Simulation summary

Task: estimate the mBEEF result for gray tin (tin) ((111) in-plane biaxial strain of +1%).
Answer: density of states within about 0.2 eV of the Fermi energy 0.053 states/eV per atom, energy relative to the unstrained structure 1.468 meV/atom and average in-plane stress (tensile positive) 0.815 GPa

Q: What does LDA give for Pb2CdSnTe4 [P4mm] ((110) in-plane biaxial strain of -1.6%)?
A: The density of states within about 0.2 eV of the Fermi energy is 0.135 states/eV per atom.